Calculated properties

## NaSr2Pb2B3N6 in Fmmm
HISS results
remark: doubtful: the cell and its end members may not have kept one structure
mixing energy relative to NaSr4B3N6 and NaPb4B3N6 in the Im-3m structure: -8.034 meV per atom